First-principles data

Sr2CuAu2 (space group C2/m, monoclinic) by r²SCAN → shortest Cu–Au bond length 2.56 Å, shortest Sr–Au bond length 3.17 Å, shortest Sr–Cu bond length 3.24 Å
Remeika phase Nd3Co4Sn13 (space group Pm-3n, cubic) by r²SCAN → shortest Co–Sn bond length 2.60 Å, shortest Sn–Sn bond length 3.03 Å, shortest Nd–Sn bond length 3.31 Å
La2MgNi2 (space group Immm) by r²SCAN → shortest Ni–Ni bond length 2.47 Å, shortest Mg–Ni bond length 2.82 Å, shortest La–Ni bond length 3.02 Å
ordered K0.2Na0.8Br (space group C2/m, monoclinic) by r²SCAN+rVV10 → shortest Na–Br bond length 2.92 Å, shortest K–Br bond length 3.14 Å
Y2SnS4 (space group Fd-3m) by r²SCAN+rVV10 → shortest Sn–S bond length 2.73 Å, shortest Y–S bond length 2.74 Å
CsRb2I3 (space group P-3m1, trigonal) by r²SCAN+rVV10 → shortest Rb–I bond length 3.66 Å, shortest Cs–I bond length 3.81 Å
Co2HfNb4Se12 (space group C2/m, monoclinic) by r²SCAN+rVV10 → shortest Co–Se bond length 2.34 Å, shortest Nb–Se bond length 2.52 Å, shortest Hf–Se bond length 2.59 Å
MgRh2Cu (space group P4/mmm, tetragonal) by r²SCAN → shortest Mg–Rh bond length 2.60 Å, shortest Rh–Cu bond length 2.60 Å